strontium lanthanum silver germanide (SrLaAg2Ge2) (space group P-3m1, trigonal), neutral hydrogen interstitial, 24-atom supercell / r²SCAN / density of states within about 0.4 eV of the Fermi energy: 0.447 states/eV per atom
intermetallic Y5Rh2Au (space group Fmmm, orthorhombic) / v2-sregTM / density of states within about 0.4 eV of the Fermi energy: 0.896 states/eV per atom
tin germanide (SnGe5) (space group Pmm2, orthorhombic), antimony replacing germanium (site 4 of 7), 1 out of 20 / LDA / density of states within about 0.4 eV of the Fermi energy: 0.196 states/eV per atom
cobalt zirconium silicide (Co2ZrSi2) (space group I4/mmm, tetragonal), gold replacing cobalt, 1 out of 10 / PBEsol / density of states within about 0.4 eV of the Fermi energy: 0.602 states/eV per atom